At the HSEsol level, a neutral vacancy on the P sublattice (V_P) (site 6 of 6) in InGaAl₄P₆ (P3m1) (periodic cell with 36 atoms) shows a calculated widest DOS gap near the Fermi level EF of 0.297 eV, a calculated energy of the lowest unoccupied state relative to the highest occupied state of 0.000 eV and a largest single-site spin moment (m_max) of 0.078 Bohr magnetons.
According to r²SCAN, a CsFe₂Se₃(110) slab (Cmcm) (14.8 Å slab) has a net spin moment of 0.83 Bohr magnetons per atom.
According to r²SCAN, a neutral vacancy on the Pd sublattice (V_Pd) (next to 8 Pd, 2 Ta and 2 Te) in TaPd₆Te (P4/mmm) (32-atom supercell, referenced to the pure elements) has a defect formation enthalpy ΔHf of 1.38 eV.
At the HSEsol+SOC level, a Mg₂YAg(110) slab (F4̄3m) (12.4 Å slab) (remark: doubtful: it includes the strain energy of another functional's geometry) shows a surface energy σ of 1.03 J/m².
According to HSE12, a neutral B interstitial (Bᵢ) in RuIr₆Ga (P4/mmm) (periodic cell with 32 atoms) has an average DOS within approximately ±0.4 eV of the Fermi level of 0.364 states/eV per atom.
According to optPBE-vdW, substitutional Ga on the Si site (Ga_Si) (site 4 of 4) in WSi₄C₅ (R3m) (sublattice concentration 1/16) (remark: doubtful: the cells may differ in a second way, such as a distortion that only some of them made, so their differences needn't come from the stated change) has an average DOS within approximately ±0.4 eV of the Fermi level of 0.215 states/eV per atom.
According to HSE06, a ScInAl(112̄0) slab (P6̄m2) (13.9 Å slab) has a calculated band gap of 0.00 eV.
At the HISS+SOC level, an AuCu₂(110) slab (I4/mmm) (10.8 Å slab) shows an average DOS within approximately ±0.2 eV of the Fermi level of 0.232 states/eV per atom.